[r²SCAN] SnCuHf [P6_3mc], uniaxial [1-100] strain of +1%: lowest Γ-point phonon frequency excluding acoustic modes (imaginary reported as negative) = 92.99 1/cm
[r2SCAN+D3(BJ)] TeAsCl [P6_3mc], uniaxial [1-100] strain of -1.2%: lowest Γ-point phonon frequency excluding acoustic modes (imaginary reported as negative) = 24.38 1/cm
[PET-OMAD-S (machine-learned potential)] Hg2Cd2SeTe3 [R3m]: lowest Γ-point phonon frequency excluding acoustic modes (imaginary reported as negative) = 16.38 1/cm
[HSE06+D3] Li2TeI6 [P-31m]: lowest Γ-point phonon frequency excluding acoustic modes (imaginary reported as negative) = 45.61 1/cm
[PBEsol] Au2Ba [P6/mmm]: lowest Γ-point phonon frequency excluding acoustic modes (imaginary reported as negative) = 47.76 1/cm
[rVV10] ThSe2Cl2 [C2/m], +3% biaxial strain in the (001) plane: lowest Γ-point phonon frequency excluding acoustic modes (imaginary reported as negative) = 39.89 1/cm
[HSE06] MoTa2N3 [P-62c]: lowest Γ-point phonon frequency excluding acoustic modes (imaginary reported as negative) = 143.6 1/cm
[PBEsol] AlZn3Pt4 [I4/mmm]: lowest Γ-point phonon frequency excluding acoustic modes (imaginary reported as negative) = 71.02 1/cm